With r2SCAN+rVV10, we obtain for the etch step (*Si)(*SiH)2Si• + CH3Cl(g) → (*Si)(*SiH)2SiCl + CH3(g) (the dangling bond taking Cl from CH3Cl) on H-terminated Si(110) (one H per surface Si atom) (in-plane cell area of 1.25 nm²) a Si-Cl distance at the transition state (a bond that the reaction forms) of 2.45 Å, a scissile Cl–C bond length in the transition structure of 2.02 Å and a ν_imag(TS) (lower bound) of 319 cm-1.

Calculations on substitutional Ga on the Nb site in amorphous NbN (avg. over sites) with RPBE on r2SCAN geometries (remark: not checked against measurements; a learned potential made the glass) yield a substitutional energy with respect to bulk gallium and bulk niobium of 2.17 eV.

With DFT-HSE06, we obtain for O on P's site in GaAl3P4 (P-43m) (an ordered alloy) (remark: a charge may not be stable; this method missed its lab check on levels) an emission FWHM at 300 K for hole capture in charge state 0 of 0.42 eV.

Calculations on the reaction Te-O + NH3 → Te-NH2 + H-O of one molecule with one Te-O bond in TeO2 (amorphous) (at one 1.84 Å bond picked for a low transition state, with the attacked Te bonded to 4 O, and the leaving O to 1 Te, with the molecule beside it, before it reacts) with r2SCAN+rVV10 (remark: a learned potential made the glass) yield a distance between the attacked Te and the leaving O of 1.86 Å, a Te(attacked)–N(molecule) distance of 2.18 Å, a N–H distance (N from the molecule, H the transferred atom) of 1.02 Å and a separation between the departing oxygen and the hydrogen being transferred of 2.60 Å.

Calculations on a Cl atom (in Cl3Zr; bonded to Zr) of the adsorbed product of the step ZrCl4 → ZrCl3* + Cl* on clean m-HfO2(-111) (adsorption density 0.76 nm⁻²) with r2SCAN ΔSCF on r2SCAN+rVV10 geometries (remark: its lab check passed, but had no case like this; the product may have lower forms) yield a Cl 2p3/2 binding energy (referenced to the vacuum level of the adsorbate-free surface, calibrated to one measured line) of 203.92 eV.

With r2SCAN ΔSCF, we obtain for Ca on Ga's site next to Zr on Ga's site in beta-Ga2O3 (C2/m) (charge 0, on the Ga site with 6 O at 1.94 to 2.07 Å, atom: Ca with 6 O at 2.16 to 2.35 Å, part of the defect) (remark: such values missed their lab check, which had only other elements) a Ca 2p XPS chemical shift vs. Ca on the Ga site (q = -1) of 0.50 eV, an initial-state contribution to the Ca 2p core-level shift relative to substitutional Ca on the Ga site in charge state -1 of 0.52 eV and a final-state component of the Ca 2p CLS (vs. Ca_Ga with q = -1) of -0.02 eV.

Calculations on a Hf–vacancy defect pair (Hf_{Ge}–V_{Ge}) in α-quartz germania (charge -1, spin 1/2, about C1 symmetry, nucleus: O with 1 O at 1.31 Å and 1 Ge at 1.85 Å, 1.31 Å from the atom with the most spin) with r2SCAN on HSE06 geometries yield a nuclear quadrupole coupling constant of ¹⁷O of -12.9 MHz and a N↑ − N↓ in the atom's Voronoi cell of 0.315 electrons.

Calculations on the reaction PH2C(CH3)3(g) → PHC(CH3)3* + H* (dissociative adsorption) at the two atoms of one dimer (bare As and bare As) on InAs(001)-β2(2×4), clean (top-dimer site, 2.96 nm² simulation cell) with r2SCAN+rVV10 yield a ZPE contribution to the saddle-point energy relative to the separated reactants of -0.10 eV and a change in zero-point energy from the separated reactants to the product of -0.01 eV.

Calculations on one HF molecule on free-standing monolayer 1H-MoS2 with a vacancy of one Mo and three of its S neighbours (cut from the upper face) with rev-vdW-DF2 on r2SCAN+rVV10 geometries (remark: r2SCAN+rVV10 missed its lab check on the few such cases measured; the defect has reconstructed, with an atom moved to another site; the molecule can also react with the sheet) yield an upper-side physisorption binding energy, negative if binding is favourable of -0.159 eV.

Calculations on the reaction Si-C + HCl → Si-Cl + H-C of one molecule with one Si-C bond in hydrogenated amorphous silicon carbonitride (a-SiCN:H, 21 at.% H, Si46N32C26H28 cell) (at one 1.96 Å bond picked for a low transition state and as typical, with the attacked Si bonded to 2 N and 2 C, and the leaving C to 1 H and 3 Si at angles of 106°, 114° and 120° to the bond) with transition-state theory on r2SCAN+rVV10 (remark: not checked against measurements; the glass is a bond-switching model; this glass's gap and easiest reactions may be those of defects; may be several orders of magnitude too high; no tunnelling or back reaction) yield a log10 of the reaction rate constant k in s⁻¹ at 25 °C, starting from the molecular precursor state beside the bond of -3.3 and a log10 of the reaction rate per bond in s⁻¹ at 25 °C, in equilibrium with the gas at 1 bar of -3.3.

Calculations on the elementary step SiH3OC(CH3)(CHC(CH3)(O))* → SiH3* + acac* on Ni/Si-terminated NiSi(010), axis setting b < a < c (acac: acetylacetonate) with optB88-vdW//rev-vdW-DF2 (remark: the same calculation in rev-vdW-DF2 missed its lab check; a lower, chelated state may have been missed) yield a forward activation barrier from the adsorbed reactant of 0.60 eV.

With HSE06 on r2SCAN geometries, we obtain for a Ga atom (bonded to 4 O; 2.72 Å from the defect) at interstitial H (charge -1; as a hydroxyl; nearest metals Zn at 2.5 Å, Zn at 2.6 Å, Zn at 2.6 Å, Ga at 2.7 Å and In at 2.7 Å) in amorphous phase of In-Ga-Zn-O with 2:1:3 cation stoichiometry (remark: such values missed their lab check; a learned potential made the glass; it may ionize in a larger cell; metals trap two of the electrons, and in HSE06 such forms are almost never as stable as charge +1) a ⁷¹Ga quadrupole coupling C_Q (eQV_zz/h) of 15.9 MHz.